First-principles data

Ge in Fd-3m, in hydrostatic tension by r2SCAN meta-GGA → hydrostatic tensile stress at a mean linear strain of 0.8% 1.59 GPa, hydrostatic tensile stress at a mean linear strain of 2% 3.65 GPa, hydrostatic tensile stress at a mean linear strain of 4% 6.30 GPa, hydrostatic tensile stress at a mean linear strain of 6% 8.13 GPa, hydrostatic tensile stress at a mean linear strain of 8% 9.36 GPa, hydrostatic tensile stress at a mean linear strain of 10% 10.2 GPa
*MoF2 → *MoF + *F on Mo(110) predosed with oxygen to 6.2 atoms nm⁻², A = 1.12 nm² by harmonic transition-state theory on rev-vdW-DF2 (remark: this method missed its lab check on clean surfaces' barriers; the layer rearranges into a higher form than its reference, and a lower one may exist) → log10 of the forward rate constant in s⁻¹ at 200 °C 7.9, log10 of the forward rate constant in s⁻¹ at 300 °C 8.9, log10 of the forward rate constant in s⁻¹ at 400 °C 9.5, log10 of the backward rate constant in site⁻¹ s⁻¹ at 300 °C and unit coverages 8.8